BaSr2Hf3O9 [P-3m1]; GGA-PBEsol; conduction-band effective mass: 0.46 m_e
Mo4SSe7 [Cm], +1.6% biaxial strain in the (100) plane; LDA (remark: doubtful); conduction-band effective mass: 0.62 m_e
HInO₂ [Pmn2₁, orthorhombic], -3.6% biaxial strain in the (001) plane, other dimensions held; GGA-PBEsol; conduction-band effective mass: 0.25 m_e
WMo2S6, sheet, +1.2% biaxial strain in its plane; TPSS; conduction-band effective mass: 0.38 m_e